DFT results

## WO3 (space group Im-3), Nb substituting for W, 1 in 8
PBE results
energy of substitution: -0.07 eV

## EuGe2-type CaSi2 (space group P-3m1), neutral Ca vacancy, 27-atom cell
r2SCAN results
density of states within about 0.4 eV of the Fermi energy: 0.198 states/eV per atom